First-principles data

r2SCAN run on In5N4P in Cm finished: lattice constant a = 6.300 Å, lattice constant b = 3.636 Å, lattice constant c = 15.29 Å